RPBE-D3//r2SCAN+rVV10 predicts that RuO4/β-Si3N4(0001) (clean surface) (coverage 0.67 per nm², intact) (remark: not checked against measurements; not fully relaxed; the surface is metastable, as it has a lower form) has an adsorption energy (negative if bound) of -5.06 eV.
r2SCAN meta-GGA predicts that oxygen-vacancy-assisted migration of oxygen-site carbon in alpha-quartz GeO2 (P3121) (path: the lowest for long-range travel along one line, charge -2) (remark: a rival form or path lies close; not checked against measurements) has a migration barrier at a hydrostatic volume change of -1.5% of 2.811 eV, a migration barrier at a hydrostatic volume change of +1.5% of 2.722 eV, a migration barrier at -2% biaxial strain in the (001) plane of 2.940 eV, a migration barrier at +2% biaxial strain in the (001) plane of 2.611 eV, a migration barrier at -1% strain under uniaxial stress along [100] in the most favourable orientation of 2.801 eV and a migration barrier at +1% strain under uniaxial stress along [100] in the most favourable orientation of 2.694 eV.
rev-vdW-DF2 gives the band of the Si-H stretch of SiH bonded to three Si (2 modes per cell) beside the reacting site before the step BH3(g) → BH2* + H* (at two bonded surface atoms (bare Si and bare Si)) on otherwise H-saturated Si(110) surface (1.3 nm² cell) a harmonic wavenumber (intensity-weighted mean) of 2058 cm-1.
rev-vdW-DF2//r2SCAN+rVV10 predicts that MeSH adsorbed on bare monoclinic ZrO2(-111) (coverage 0.75 per nm², reacted: split into CH3S (on Zr) and H (on O), 1 S-H bond opened) (remark: not checked against measurements; other products may be lower) has a reactive adsorption energy from the gas (negative if exothermic) of -1.35 eV.
r2SCAN + Landauer transport predicts that B at the Σ5 (310)[001] symmetric tilt grain boundary in bcc W (interstitial, 6.3 solute atoms per nm²) (remark: this method missed its lab check on pure metals' clean boundaries; the solute changed the boundary's structure; may not be converged) has a specific resistance added to the clean boundary's of 1.17 fΩ m², a specific resistance of 2.31 fΩ m², a mean electron reflection probability of 66.7 % and a Landauer conductance per area of 0.2892 ×10¹⁵ S/m².
rev-vdW-DF2 gives B-site Fe substitutional in a freestanding hexagonal BN sheet (remark: such values missed their lab check) a transition level above valence band (+1/0) of 0.17 eV, a transition level relative to the vacuum level (+1/0) of -5.80 eV, a transition level above valence band (0/-1) of 3.04 eV and a transition level relative to the vacuum level (0/-1) of -2.94 eV.
PBEsol on HSE06 geometries gives lanthanum substituting for hafnium paired with phosphorus substituting for silicon in hafnon (HfSiO4) (charge -1, spin 1/2, about C1 symmetry, nucleus: La with 8 O at 2.31 to 2.49 Å, part of the defect, 3.84 Å from the atom with the most spin) (remark: this charge is never the stable one) a net spin on the atom (in its Voronoi cell) of 0.002 electrons.
r2SCAN+rVV10 predicts that the reaction Cu* + Cl* + CNCH3(g) → Cu vacancy + CuCl(CNCH3)(g) at a top Cu atom (originally bonded to 3 Cl) on CuCl (110) (1.60 nm² cell) (remark: not checked against measurements; the whole slab distorted, so it may not be the real surface) has an overall reaction energy per atom removed of 0.29 eV.
r2SCAN meta-GGA predicts that Pt on Ge's site at the 90° Shockley partial in Ge (Fd-3m) (Burgers vector 1/6⟨112⟩, line along ⟨110⟩, glide plane (111), core structure: glide set, with the single-period reconstruction, one defect per 16.1 Å of line) (remark: this method missed its lab check in Si; the clean core has a lower form, which was corrected for) has a binding energy to the dislocation (positive if they attract, charge 0) of 1.21 eV and a binding energy to the dislocation (positive if they attract, charge -1) of 1.27 eV.
r2SCAN meta-GGA predicts that an In atom (bonded to 5 O; 2.66 Å from the defect) at an O vacancy (charge +2; the missing O was bonded to 4 In; nearest metals In at 2.0 Å, In at 2.6 Å, In at 2.6 Å, In at 2.7 Å and In at 3.6 Å) in amorphous In-Ga-Zn oxide (In:Ga:Zn = 4:1:1) (remark: such values missed their lab check, which had only other elements; a learned potential made the glass; includes a lasting rearrangement of the glass) has a quadrupole coupling C_Q of ¹¹⁵In of 113 MHz and a field-gradient asymmetry η of 0.89.
r2SCAN meta-GGA gives Nb on Hf's site next to Y on Hf's site in monoclinic HfO2 (P21/c) (charge 0, atom: Y with 7 O at 2.15 to 2.33 Å, part of the defect) a Bader charge of Y (ground state) of 2.23 e.
HSE06 hybrid DFT gives a titanium vacancy in tetragonal SrTiO3 (I4/mcm) (net spin 0 μB at charge -2 and 1 μB at charge -3, in a metastable form at charge -2) (remark: one charge is never the lowest (negative U); one vibration describes it poorly; depends on the cell's size; may include a distortion of the host itself; from an extrapolated curve; such values missed their lab check) a Huang Rhys factor (charge -2, from the geometry of charge -3) of 57 and a Huang Rhys factor (charge -3, from the geometry of charge -2) of 150.
r2SCAN meta-GGA gives As on Ga's site next to Be on Ga's site in zinc-blende GaAs (F-43m) (charge -1, atom: As with 1 Be at 2.29 Å and 3 Ga at 2.45 Å, 2.3 Å from the defect) a Bader charge of As (ground state) of -0.90 e and a change in the Bader charge of As (from the perfect crystal) of -0.23 e.
transition-state theory with Eckart tunneling on CCSD(T)//ωB97X-D3(BJ) gives the homogeneous gas-phase protolytic reaction between Sn(CH3)F3 and HF producing SnF4 and CH4 (remark: the same calculation in ωB97M-V missed its lab check on rates; its basis overbinds saddles with such heavy atoms, so the barrier is probably too low) a log10 of the rate constant in cm³ molecule⁻¹ s⁻¹ (100 °C, high-pressure limit) of -31.2, a log10 of the rate constant in cm³ molecule⁻¹ s⁻¹ (200 °C, high-pressure limit) of -27.5, a log10 of the rate constant in cm³ molecule⁻¹ s⁻¹ (300 °C, high-pressure limit) of -25.0 and a log10 of the rate constant in cm³ molecule⁻¹ s⁻¹ (400 °C, high-pressure limit) of -23.2.
transition-state theory with Eckart tunneling on ωB97M-V//ωB97X-D3(BJ) gives the homogeneous gas-phase protolytic reaction between AlHCl2 and H2 producing AlH2Cl and HCl (remark: this method missed its lab check on rates) a log10 of the rate constant in cm³ molecule⁻¹ s⁻¹ (100 °C, high-pressure limit) of -31.5, a log10 of the rate constant in cm³ molecule⁻¹ s⁻¹ (200 °C, high-pressure limit) of -27.3, a log10 of the rate constant in cm³ molecule⁻¹ s⁻¹ (300 °C, high-pressure limit) of -24.5 and a log10 of the rate constant in cm³ molecule⁻¹ s⁻¹ (400 °C, high-pressure limit) of -22.5.
rev-vdW-DF2 gives Ni(CO)4* on Al/Ni-terminated NiAl(110) precovered with 2.1 CH3CH(CH2)CH3/nm² (0.94 nm² cell) (remark: an adsorbed state may be short-lived) a net Bader charge on the adsorbate of -0.98 e, a work function change on adsorption of 0.10 eV and a highest harmonic wavenumber of the adsorbate of 2023 cm-1.